Computed values

DFT-PBEsol predicts that a neutral missing C atom (site 4 of 4) in HfTi5C3 [C2/m, no. 12] (36-atom supercell, referenced to the pure elements) has a defect formation energy of 2.60 eV.

HISS gives an As dopant on a Si site in V6RhSi [Pm-3, no. 200] (1-in-4 replacement) a DOS within ~0.4 eV of E_F of 0.665 states/eV per atom.

r2SCAN+SOC predicts that Sr substituting for Y (next to 1 Ni and 6 Pt) in Y3Pt2Ni [P21/m] (1 in 12) has a DOS within ~0.4 eV of E_F of 0.607 states/eV per atom.

BEEF-vdW predicts that a Pb dopant on a Ga site in NiGa2O4 [I41/amd, no. 141] (1-in-8 replacement) (remark: doubtful: it includes the strain energy of another functional's geometry) has an energy of substitution of 3.23 eV.

DFT-HSE06 gives an Al dopant on a Zn site (14-fold site) in Pd4Zn2GaSn [P4/mmm, no. 123] (1-in-8 replacement) a DOS within ~0.4 eV of E_F of 0.280 states/eV per atom.

rVV10 gives HfNbTe4 [P-3m1, no. 164] a DOS within ~0.4 eV of E_F of 0.498 states/eV per atom.

DFT-r2SCAN gives S substituting for P in CsAgPSe3 [P21/c] (1 in 4) a unit-cell edge length a of 6.848 angstrom, a b-axis length of 12.70 angstrom, a unit-cell edge length c of 10.56 angstrom, a mean distance between the dopant and its 4 nearest neighbours of 2.436 angstrom and a volume change per atom of 1.002 %.

r2SCAN+SOC predicts that Ni substituting for Pt in Sc3Ru2Pt [P-3m1] (1 in 6) has a DOS within ~0.4 eV of E_F of 0.403 states/eV per atom.

r2SCAN+rVV10 gives Ca substituting for La in LaMnF5 [C2/c] (1 in 4) (remark: not the ground state) a net spin magnetization integrated over the cell of 19 μ_B and a highest spin magnetic moment among all atomic sites of 4.138 μ_B.

LDA+U gives KMnF3 [I4/mcm, no. 140] (remark: not the ground state) a total magnetic moment per atom of 1.00 μ_B/atom.

DFT-HSE06 gives AgAuCuSn (001) [P21/m, no. 11] (10.4-Å-thick slab) a computed energy gap of 0.00 eV.

PET-OMat-S (machine-learned potential) predicts that a neutral missing Se atom in a sheet of Ga2TeSe (32-atom supercell, referenced to the pure elements) has a defect formation energy of 2.56 eV.

DFT-HSE06 gives Ra2ZnBi2 [Ibam, no. 72] (remark: doubtful: it includes the strain energy of another functional's geometry) an E_f of -0.80 eV per atom.

DFT-PBEsol predicts that a slab model of the (100) surface of ZrIn3 (t ≈ 11 Å, outermost In atoms replaced with Al) has a DOS within ~0.2 eV of E_F of 0.679 states/eV per atom.

rVV10 predicts that neutral antisite S on the Se sublattice (site 5 of 5) in Hf2TaSSe5 [P3m1, no. 156] (36-atom supercell) has a DOS within ~0.4 eV of E_F of 0.290 states/eV per atom.

rev-vdW-DF2 gives Ti2C (11-20) [P-3m1, no. 164] (9.1-Å-thick slab) (remark: doubtful: it includes the strain energy of another functional's geometry) a surface formation energy of 2.82 J m-2.

r2SCAN+rVV10 gives BiAs3Se3O4 [Amm2] (remark: doubtful: it includes the strain energy of another functional's geometry) an enthalpy of mixing ΔH_mix from the Amm2 end members Bi4Se3O4 and As4Se3O4 of 35.08 meV/atom.

DFT-HSE06 predicts that a Rh dopant on a Zr site in Th3P4-type Zr3N4 (1-in-12 replacement) has a computed maximum bandgap in the neighbourhood of the Fermi energy of 1.365 eV and a computed occupied-unoccupied gap of 0.000 eV. Experimentally, undoped Zr3N4 (cubic Th3P4 type, I-43d) has a band gap of 1.6 eV (direct; spectroscopy combined with theory, soft X-ray spectroscopy).

DFT-r2SCAN gives LuLaO2 [R-3m, no. 166] a DOS within ~0.2 eV of E_F of 0.185 states/eV per atom.

r2SCAN+rVV10 gives FrMnF3 [Pm-3m, no. 221] a highest spin magnetic moment among all atomic sites of 4.455 μ_B.

DFT-HSE06 predicts that Cs2PbBrI3 [Immm, no. 71] has an E_f of -1.42 eV per atom.

PET-OMAD-S (machine-learned potential) predicts that Zr3IrRh2Zn3 [P-62m, no. 189] has a bulk modulus B of 150 GPa.

PET-MAD-S 1.6 (machine-learned potential) predicts that Mg5Ni (110) [P4/mmm, no. 123] (6.6-Å-thick slab) has a surface formation energy of 0.95 J m-2.

DFT-PBEsol gives LuHOSe [P21/m, no. 11] a Debye temperature from elastic constants of 266.7 K.